{"compound": "Ru₃PtAl₄", "space_group": "Pmmm", "system": "(001) facet", "method": "RPA, on RPBE's structures", "RPA adsorption energy of CO [eV]": -1.85}
{"compound": "RhZnAl₂", "space_group": "P3̄m1", "system": "(0001) facet, sites: 2", "method": "RPA, on RPBE's structures", "RPA adsorption energy of CO [eV]": -0.22}
{"compound": "rock-salt BaO", "space_group": "Fm-3m", "system": "(100) surface, sites: 1", "method": "RPA, on RPBE's structures", "RPA adsorption energy of CO [eV]": -0.38}
{"compound": "NiGaGe", "space_group": "F-43m", "system": "(111) surface, sites: 2", "method": "RPA, on RPBE's structures", "RPA adsorption energy of CO [eV]": -0.92}
{"compound": "ThPd3", "space_group": "P63/mmc", "system": "(0001) surface", "method": "RPA, on RPBE's structures", "RPA adsorption energy of CO [eV]": -0.60}
{"compound": "PaPdGa₄Ge", "space_group": "P4/mmm", "system": "(001) facet, sites: 2", "method": "RPA, on RPBE's structures", "RPA adsorption energy of CO [eV]": -0.70}
{"compound": "Rh₆InAl₄Sn", "space_group": "Amm2", "system": "(001) facet", "method": "RPA, on RPBE's structures", "RPA adsorption energy of CO [eV]": -1.01}
{"compound": "Ni₂Te", "space_group": "P3̄m1", "system": "(0001) facet, sites: 2", "method": "RPA, on RPBE's structures", "RPA adsorption energy of CO [eV]": -0.05}